At the r2SCAN ΔSCF on r2SCAN+rVV10 geometries level, a surface Hf atom (bonded to 3 O and 4 F, and to O of the adsorbate; 2.2 Å below the adsorbate-free surface's top heavy atom) beside intact adsorbed W(CO)6 on fluorinated monoclinic HfO2(-111), with 18.3 F per nm² (coverage 0.76 per nm²) (remark: its lab check passed, but had no case like this; the surface is metastable, as it has a lower form; a bond of the surface opens; less sure for a transition metal in a compound) shows a Hf 4f7/2 initial-state shift vs. the substrate line of 0.82 eV.